DFT results

At the r²SCAN+rVV10 level, a Pbcn Hf₀.₅Zr₀.₅O₂ (100) slab in vacuum (6 cation layers) (hkl for a 4.9 × 5.7 × 5.2 Å cell, Hf/Zr planes alternating, 1 × (O → NH) per face per 30 Å²) (remark: not checked against measurements; it may have no barrier to the lower form; only metastable) shows a surface excess stress parallel to the cell edge of length 5.21 Å (positive values indicate tension) of 0.77 N/m, an in-plane surface stress normal to the 5.21 Å lattice vector (positive = tensile) of 6.03 N/m and a magnitude of the surface stress f_xy (x along the 5.21 Å cell edge) of 0.16 N/m.